Simulation summary

1. α-Al2O3, Rh(Al), charge +2, spin 1, about C1 symmetry, nucleus: Rh with 6 O at 1.84 to 1.98 Å, part of the defect and with the most spin: DD-PBE0 on HSE06 geometries (remark: transition-metal guests' couplings missed their lab check; the orbital term is left out, and may be large) Fermi contact hyperfine coupling of ¹⁰³Rh 42.3 MHz, anisotropic ¹⁰³Rh hyperfine constant b (A∥ = a + 2b) -11.3 MHz
2. (01-12) surface of α-AlF3 at its hexacoordinate site, ligand transfer F* + Al(C2H5)3 → C2H5* + AlF(C2H5)2, which hands C2H5 to a top Al atom (originally bonded to 6 F), 1.92 nm² slab cell: HSE06-D3(BJ)//r2SCAN+rVV10 (remark: not checked against measurements; the product has a lower form) reaction energy from the separated reactants to the separated products 0.97 eV, energy of the desorbed gaseous product relative to its adsorbed state 2.22 eV
3. cation-deficient wurtzite Zn0.67Mg0.33O with 4.17% of cation sites vacant to compensate Ga on 8.33% of cation sites, cell and ions relaxed to zero stress, single Zn26Mg16Ga4O48 SQS cell: HSE06 (remark: this method missed its lab check) calculated bandgap (counting any defect levels) 2.6 eV
4. N2 adsorbed on CH3-terminated Si(111), with one CH3 on each top Si atom, adsorbed as the whole molecule, 0.87 per square nanometre: r2SCAN+rVV10 shortest adsorbate-surface N(ads)···H(surf) contact (non-bonded) 2.89 angstrom, maximum adsorption-induced N–N bond length change 0.001 angstrom
5. amorphous In-Zn-O with In:Zn = 5:1, In atom (neighbours O at 2.15, 2.23, 2.33, 2.34, 2.51 and 2.56 Å; H at 1.73 Å; nearest metal Zn at 3.29 Å; 1.73 Å from the defect) at an O vacancy with one H 2.8 Å away (charge -1; as H on metal; the missing O was bonded to 3 In; the metals nearest to the vacant site are In at 1.5 Å, In at 1.9 Å, In at 2.3 Å, In at 2.8 Å and In at 3.4 Å): r2SCAN (remark: not checked against measurements; a learned potential made the glass; metals trap two of the electrons, and in HSE06 such forms are almost never as stable as charge +1; without the cell's charged background, about 0.2 eV higher per unit of positive charge; with the core hole its sign may differ) initial-state chemical shift of the In 1s binding energy from its mean in the defect-free film 0.22 eV, initial-state ΔBE(In 1s) vs. the same atom without the defect -0.36 eV
6. interstitial H near the interface of GeO2 on Ge(111), 2.2 Å into the amorphous GeO2 from interface 1, bonded to 1 O at charge +1, bonded to 1 O at charge -1: HSE06 (remark: one site in one model; the H stays a proton, with its electrons on the stack's own atoms; this method missed its lab check) A_iso(73Ge) of the atom with the highest spin population, q = 0 -318.6 MHz
7. rutile SnO2, Ru(Sn), charge +1, spin 3/2, about D2h symmetry, nucleus: Sn with 6 O at 2.04 to 2.12 Å, 3.2 Å from the atom with the most spin, mean of 2 alike: PBEsol on HSE06 geometries Voronoi spin population of the atom 0.016 electrons
8. ZnInGaO4 in R3m, No. 160, Pt(Ga), ordered supercell, defect charge -1, Pt displaced from the lattice site after relaxation: PBEsol (remark: its small supercell probably lowers the symmetry) Pt–O distance for the 2 nearest O atoms among the neighbors of Pt and of its initial site 1.99 angstrom, longitudinal force constant between Pt and each of the 2 nearest O atoms neighboring it or its starting site 14.8 eV/Å², Pt–O distance for the 3rd nearest O atom among the neighbors of Pt and of its initial site 2.02 angstrom, Pt–O stretching force constant for the 3rd nearest O among the neighbors of Pt and of its initial site 11.3 eV/Å², distance r(Pt–O) to the 4th nearest O (counting atoms neighbouring Pt or its site before relaxation) 2.04 angstrom, stretching constant k(Pt–O) for the 4th nearest O among atoms neighboring Pt or its starting site 11.0 eV/Å²
9. substitutional Ag on one Al site 5.7 Å below the Al-terminated NiAl(100) surface: RPBE on rescaled rev-vdW-DF2 geometries (remark: the same calculation in rev-vdW-DF2 missed its lab check on pure metals; the clean slab may be magnetic) Ag_Al defect formation energy with chemical potentials from solid Ag and solid Al 1.74 eV
10. Cr(CO)6/monoclinic HfO2(-111) adsorption system, bare surface, adsorbed as the whole molecule, 0.76 per square nanometre: ωB97M-V//r2SCAN+rVV10 (remark: not checked against measurements) E_slab+ads − E_slab − E_ads,free -1.36 eV
11. InSb (F-43m) with Hg on 3.12% of the In sites (4.5×10²⁰ cm⁻³), periodic array of neutral dopants, at the undoped r2SCAN+rVV10 lattice, no spin-orbit coupling: TASK on r2SCAN geometries (remark: not checked against measurements) energy shift of the top of the valence band on doping, with the cores of the host atoms lined up 0.093 eV, Bloch character retained by the valence band edge 97 %, Hg-projected weight of the valence-band edge 2.0 %, doping-induced conduction band edge shift (aligned at the host cores) 0.028 eV, band-unfolding weight of the CBM state 100 %, projection of the CBM state onto Hg 1.6 %
12. (CH3)2NNH2(ads) → CH3N(CH2)NH2(ads) + H(ads) on Ru(0001) at a CH2CHCH2 precoverage of 2.9 nm⁻², slab cell with a surface area of 1.02 nm²: harmonic transition-state theory on r2SCAN+rVV10//rev-vdW-DF2 (remark: the same calculation in rev-vdW-DF2 missed its lab check on clean surfaces' barriers; may be too fast, as any rise to the separated fragments isn't counted) log10 of the rate constant of the forward reaction in s⁻¹ at 200 °C 8.7, log10 of the rate constant of the forward reaction in s⁻¹ at 300 °C 9.4, log10 of the rate constant of the forward reaction in s⁻¹ at 400 °C 9.9
13. reaction Rh(cod)(Cp)* + O* → Rh(cyclo[CCHCHCHCH])(cod)* + OH* on Rh(100), cod: 1,5-cyclooctadiene: harmonic transition-state theory on rev-vdW-DF2 (remark: this method missed its lab check on barriers) log10 of the forward rate coefficient in s⁻¹ per surface site at 200 °C, for unit coverages of the reactants 4.8, log10 of the forward rate coefficient in s⁻¹ per surface site at 300 °C, for unit coverages of the reactants 6.1, log10 of the forward rate coefficient in s⁻¹ per surface site at 400 °C, for unit coverages of the reactants 7.0
14. gas-phase protolysis Rh(EtCp)(CO)2 + HCOOH → Rh(HCOO)(CO)2 + EtCpH, EtCpH: 1-ethylcyclopentadiene: transition-state theory with Eckart tunneling on r2SCAN-D4//ωB97X-D3(BJ) (remark: the same calculation in ωB97M-V missed its lab check on rates; part of the path wasn't followed, so the barrier may be higher) log₁₀ of the second-order rate constant (cm³ molecule⁻¹ s⁻¹) in the infinite-pressure limit at 100 °C -24.6, log₁₀ of the second-order rate constant (cm³ molecule⁻¹ s⁻¹) in the infinite-pressure limit at 200 °C -22.6, log₁₀ of the second-order rate constant (cm³ molecule⁻¹ s⁻¹) in the infinite-pressure limit at 300 °C -21.3, log₁₀ of the second-order rate constant (cm³ molecule⁻¹ s⁻¹) in the infinite-pressure limit at 400 °C -20.3
15. ligand redistribution Si(OCH3)4(g) + GeH4(g) → SiH(OCH3)3(g) + GeH3OCH3(g): ωB97X-D3(BJ) bond length r(Si–O) (reactant 1, reacting bond) 1.63 angstrom, Mayer bond index for the Si-O bond that reacts in the first reactant 1.21, q_Hirshfeld(Si) in the first reactant 0.55 e, bond distance d(Ge–H) (reactant 2, reacting bond) 1.53 angstrom, Mayer bond index for the Ge-H bond that reacts in the second reactant 0.96, Hirshfeld charge on Ge in the second reactant 0.24 e
16. α-cristobalite SiO2(101) with 4.9 single silanols per nm², band of the rock of CH3 bonded to C (mixed with the wag of CH2 bonded to C and Zn; C-C stretch of CH3 bonded to C; the lower in wavenumber of 2 such; one mode per cell) at the reacting site after the step O-SiMe3* + ZnEt2 → O-ZnEt* + SiMe3Et (earlier: SiMe3(NMe2) binds at O-H and loses NMe2 as HNMe2), 1.6 nm² cell: PBEsol (remark: not checked against measurements; the product may have lower forms; rough, from few k-points) infrared intensity per cell, sum of the two in-plane polarizations 7.9 km/mol
17. pristine Mo(110), intact adsorbed HCHO, 0.89 nm⁻² coverage: r2SCAN on r2SCAN+rVV10 geometries work function of the adsorbate-covered surface 4.44 eV
18. HfSiO4 in I41/amd, Cl on O's site next to a vacancy of O, in the lowest form on its migration path: PBEsol (remark: not checked against measurements) relaxation volume for q = +1, EF at the VBM 5.0 Å3, Ω_rel for q = +1 with EF at the conduction-band minimum 8.6 Å3
19. W in Im-3m, S on W's site at the 1/2⟨111⟩ 71° mixed dislocation, Burgers vector 1/2⟨111⟩, line along ⟨111⟩, glide plane (110), one defect per 8.2 Å of line: PBEsol nearest-neighbor distance of S in the bulk 2.48 angstrom, Lowdin charge of S, bulk 0.04 e
20. gaseous ZrH(iPr)3, name: hydridotriisopropylzirconium: binary-encounter-Bethe (BEB) theory on Hartree-Fock orbitals with an ωB97M-V threshold (remark: not checked against measurements) electron-impact ionisation rate coefficient for Maxwellian electrons at kT = 2 eV 1.1e-15 m³/s, electron-impact ionisation rate coefficient for Maxwellian electrons at kT = 3 eV 7.5e-15 m³/s, electron-impact ionisation rate coefficient for Maxwellian electrons at kT = 5 eV 4.4e-14 m³/s, electron-impact ionisation rate coefficient for Maxwellian electrons at kT = 10 eV 2.1e-13 m³/s
21. gas-phase dissociative ionization e⁻ + Hf(NMe2)3(NSi2H6) → Hf(NMe2)3⁺ + NSi2H6 + 2 e⁻: B2GP-PLYP-D3(BJ)//ωB97X-D3(BJ) (remark: not checked against measurements) Eth (thermochemical, 0 K) 10.51 eV
22. CH3CHNCH3 adsorbed on Al-terminated Ni2Al3(10-11): detailed balance with unit sticking on RPBE//rev-vdW-DF2 (remark: the same calculation in rev-vdW-DF2 missed its lab check on binding energies) base-10 logarithm of the desorption rate constant in s⁻¹ at 200 °C 4.5, base-10 logarithm of the desorption rate constant in s⁻¹ at 300 °C 6.9, base-10 logarithm of the desorption rate constant in s⁻¹ at 400 °C 8.5
23. amorphous Ga2O3, O atom (of a hydroxyl; neighbours Ga at 1.88 Å (which has 4 O), Ga at 1.94 Å (5 O); H at 0.976 Å; 0.98 Å from the defect) at interstitial H (charge +1; as a hydroxyl; nearest metals Ga at 2.4 Å, Ga at 2.5 Å, Ga at 3.0 Å, Ga at 3.1 Å and Ga at 3.2 Å), 1 eV broadening, energy scale calibrated to ZnO's measured peak: r2SCAN with half a core hole (remark: not checked against measurements; a learned potential made the glass) cross section at the 1st of 2 maxima in the O K-edge NEXAFS spectrum 1.74 Mb, σ_abs at O K-edge peak 2 of 2 1.14 Mb
24. the reaction H2O2* → OOH* + H* on Pt(111): rev-vdW-DF2 (remark: this method missed its lab check) ETS − EIS, with the adsorbed reactant as initial state 0.54 eV, TS energy vs. gas-phase reactant 0.04 eV